1. Ru(10-15) with adsorbed cyclo-C(CH2CH3)CH2CH2CHCH: RPBE//rev-vdW-DF2 (remark: the same calculation in rev-vdW-DF2 missed its lab check) formation energy (reference species: CH4(g), H2(g)) 6.40 eV